crystal & case & method & remark & H-O distance at the transition state (a bond that the reaction forms) [Å] & Si-O distance at the transition state (a bond that the reaction forms) [Å] & O-H distance at the transition state (a bond that the reaction breaks) [Å] & Si-O distance at the transition state (a bond that the reaction breaks) [Å] & lower bound on the transition state's imaginary frequency [cm-1] \\
\hline
amorphous SiO2 with 4.1 OH/nm² & reaction O-H* + APTES → O-Si(OEt)2(C3H8N)* + EtOH (APTES = (3-aminopropyl)triethoxysilane), 1.45 nm² of surface per supercell & r2SCAN+rVV10 & one patch of a glass that a learned potential made; the slab has a lower form & 1.02 & 2.31 & 1.51 & 1.92 & 117 \\